r²SCAN + Landauer transport gives N at the Σ3 STGB (boundary plane (111), tilt axis [1-10]) in bcc Mo (interstitial, 5.82 solute atoms per nm²) (remark: this method missed its lab check on pure metals' clean boundaries) a specific resistance added to the clean boundary's of 0.343 fΩ m², a specific resistance of 1.13 fΩ m², a mean electron reflection probability of 57.7 % and a Landauer conductance per area of 0.5121 ×10¹⁵ S/m².